First-principles data

formula; method; result
V8N(110) [P42/mnm] grown on palladium diselenide (001) [Pbca]; r2SCAN+rVV10; "minimum interfacial distance 2.40 Å; interfacial dipole energy -0.703 eV"
TiW(100) [Fd-3m] [bcc (100)] grown on NiSi3P4(100) [I-42m]; r2SCAN+rVV10; "minimum interfacial distance 2.36 Å; interfacial dipole energy -1.44 eV"
dititanium oxide (10-10) [P-3m1] grown on LSO(20-1) [C2/c]; r2SCAN+rVV10; "minimum interfacial distance 2.05 Å; interfacial dipole energy 1.10 eV"
tantalum phosphide (103) [I41md] grown on KSmS2(10-11) [R-3m]; r2SCAN+rVV10; "minimum interfacial distance 2.29 Å; interfacial dipole energy 1.85 eV"
yttrium phosphide (100) [Fm-3m] grown on gallium phosphide (100) [F-43m], coincidence cell 2; r2SCAN+rVV10; "minimum interfacial distance 2.78 Å; interfacial dipole energy -1.04 eV"
Ti3AlC(110) [Pm-3m] grown on boron arsenide (110) [F-43m]; r2SCAN+rVV10; "minimum interfacial distance 2.26 Å; interfacial dipole energy -0.941 eV"
chromium aluminum carbide (0001) [P63/mmc] grown on CaIn2P2(0001) [P63/mmc]; r2SCAN+rVV10; "minimum interfacial distance 2.56 Å; interfacial dipole energy 0.212 eV"
R-3m PtCoO2(0001) on R-3 MnTiO3(0001); r2SCAN+rVV10; "minimum interfacial distance 2.11 Å; interfacial dipole energy 2.76 eV"
lead(110) [Fm-3m] grown on gallium phosphate (10-12) [P3121]; r2SCAN+rVV10; "minimum interfacial distance 2.29 Å; interfacial dipole energy -3.30 eV"
titanium nitride (100) [Fm-3m] grown on actinium bromide (10-11) [P63/m]; r2SCAN+rVV10; "minimum interfacial distance 2.77 Å; interfacial dipole energy -0.706 eV"
holmium(0001) [P63/mmc] grown on SrZn2P2(0001) [P-3m1]; r2SCAN+rVV10; "minimum interfacial distance 2.71 Å; interfacial dipole energy -0.637 eV"
P6/mmm VB2(10-11) on P63/m Si3N4(10-10); r2SCAN+rVV10; "minimum interfacial distance 1.54 Å; interfacial dipole energy -0.681 eV"
carbon(111) [Fd-3m] grown on zinc oxide (0001)A [P63mc]; r2SCAN+rVV10; minimum interfacial distance 1.35 Å
Fm-3m LaN(100) on Fd-3m Si(100); r2SCAN+rVV10; "minimum interfacial distance 1.76 Å; interfacial dipole energy -2.42 eV"
cadmium telluride (110) [F-43m] grown on calcium dialuminate (11-1) [C2/c]; r2SCAN+rVV10; minimum interfacial distance 2.23 Å
gold(111) [Fm-3m] grown on potassium oxide (111) [Fm-3m]; r2SCAN+rVV10; "minimum interfacial distance 3.16 Å; interfacial dipole energy 3.14 eV"
LaGa2(10-12) [P6/mmm] grown on gadolinium aluminate (100) [Pnma]; r2SCAN+rVV10; "minimum interfacial distance 2.08 Å; interfacial dipole energy -0.687 eV"
tin(110) [I41/amd] grown on copper gallium sulfide (110) [I-42d]; r2SCAN+rVV10; "minimum interfacial distance 2.60 Å; interfacial dipole energy -0.508 eV"
Fm-3m Ag(111) on R-3c Al2O3(01-12); r2SCAN+rVV10; "minimum interfacial distance 2.38 Å; interfacial dipole energy 0.498 eV"
nickel(100) [Fm-3m] grown on hafnium trisulfide (001) [P21/m], coincidence cell 2; r2SCAN+rVV10; "minimum interfacial distance 2.15 Å; interfacial dipole energy 0.181 eV"
Co2MnSi(110) [Fm-3m] grown on potassium hydride (100) [Fm-3m], coincidence cell 2; r2SCAN+rVV10; "minimum interfacial distance 1.75 Å; interfacial dipole energy 2.37 eV"